First-principles data

HISS gives O-site vacancy in a low-density amorphous InGaZnO4 model (4.75 g/cm³) (N = 168 atoms, sample 8) (remark: a learned potential made the glass; not checked against measurements; the highest saddle's energy is only estimated; corrected for the glass's own relaxation; a lower path may be missing) a long-range migration barrier from the deepest site (charge +2) of 1.70 eV. DD-PBE0 gives H interstitial in 1:4:1 (In:Ga:Zn) amorphous In-Ga-Zn oxide (N = 174 atoms, sample 8) (remark: a learned potential made the glass; the activation energy is too high, to judge by measurements) a long-range migration barrier from the deepest site (charge +1) of 1.66 eV. HSE06 predicts that H interstitial in 2:3:1 (In:Ga:Zn) amorphous In-Ga-Zn oxide (N = 174 atoms, sample 1) (remark: a learned potential made the glass; the activation energy is too high, to judge by measurements) has a long-range migration barrier from the deepest site (charge +1) of 1.39 eV. DD-PBE0 predicts that oxygen vacancy (V_O) in amorphous gallium zinc oxide with Ga:Zn = 1:2 (N = 156 atoms, sample 5) (remark: a learned potential made the glass; not checked against measurements) has a long-range migration barrier from the deepest site (charge +2) of 1.61 eV. HSE06 (relaxed in HSE06) predicts that amorphous indium zinc oxide (In:Zn = 2:1 in atomic ratio) with interstitial hydrogen (N = 168 atoms, sample 3) (remark: a learned potential made the glass; the activation energy is too high, to judge by measurements; the highest saddle's energy is only estimated) has a long-range migration barrier from the deepest site (charge +1) of 1.76 eV. HSE06 (relaxed in HSE06) predicts that interstitial H in amorphous In-Ga-Zn oxide (In:Ga:Zn = 2:1:3) (162-atom sample no. 6) (remark: a learned potential made the glass; the activation energy is too high, to judge by measurements) has a long-range migration barrier from the deepest site (charge +1) of 1.49 eV. DD-PBE0 gives H interstitial in 1:1:4 (In:Ga:Zn) amorphous In-Ga-Zn oxide (N = 156 atoms, sample 1) (remark: a learned potential made the glass; the activation energy is too high, to judge by measurements) a long-range migration barrier from the deepest site (charge +1) of 1.24 eV. HISS gives oxygen vacancy (V_O) in amorphous indium zinc oxide with In:Zn = 1:3 (N = 153 atoms, sample 4) (remark: a learned potential made the glass; not checked against measurements) a long-range migration barrier from the deepest site (charge +2) of 1.21 eV. r²SCAN predicts that H interstitial in 1:2:1 (In:Ga:Zn) amorphous In-Ga-Zn oxide (N = 171 atoms, sample 3) (remark: a learned potential made the glass; the activation energy is too high, to judge by measurements) has a long-range migration barrier from the deepest site (charge +1) of 1.44 eV. r²SCAN predicts that H interstitial in 10:1:1 (In:Ga:Zn) amorphous In-Ga-Zn oxide (N = 177 atoms, sample 4) (remark: a learned potential made the glass; the activation energy is too high, to judge by measurements) has a long-range migration barrier from the deepest site (charge +1) of 1.44 eV. DD-PBE0 gives oxygen vacancy (V_O) in a-Ga2O3 (N = 180 atoms, sample 3) (remark: a learned potential made the glass; not checked against measurements) a long-range migration barrier from the deepest site (charge +2) of 1.59 eV. HSE06 (relaxed in HSE06) gives H interstitial in 2:1:2 (In:Ga:Zn) amorphous In-Ga-Zn oxide (N = 161 atoms, sample 2) (remark: a learned potential made the glass; the activation energy is too high, to judge by measurements) a long-range migration barrier from the deepest site (charge +1) of 1.53 eV. HSE06 (relaxed in HSE06) gives oxygen vacancy (V_O) in amorphous gallium zinc oxide with Ga:Zn = 2:1 (N = 168 atoms, sample 7) (remark: a learned potential made the glass; not checked against measurements; corrected for the glass's own relaxation) a long-range migration barrier from the deepest site (charge +2) of 1.80 eV. HSE06 (relaxed in HSE06) predicts that an O vacancy in amorphous In-Ga-Zn oxide (In:Ga:Zn = 3:1:2) (168-atom sample no. 3) (remark: a learned potential made the glass; not checked against measurements; corrected for the glass's own relaxation) has a long-range migration barrier from the deepest site (charge +2) of 1.53 eV.